Computed values

| formula | system | functional | remark | result |
|---|---|---|---|---|
| CHCC_ads on ruthenium (10-15) | - | optB88-vdW//rev-vdW-DF2 | the same calculation in rev-vdW-DF2 missed its lab check | formation energy w.r.t. CH<sub>4</sub>(g) + H<sub>2</sub>(g) 3.04 eV |
| SiH<sub>3</sub> on Br-precovered Mo(110) (3.6 Br/nm²) | in-plane cell area 1.12 nm² | RPBE//rev-vdW-DF2 | the same calculation in rev-vdW-DF2 missed its lab check on clean surfaces; an adsorbed state may be short-lived | formation energy w.r.t. SiH<sub>4</sub>(g) + H<sub>2</sub>(g) -1.40 eV; adsorption energy penalty vs. the clean surface (positive = weaker binding) 0.21 eV |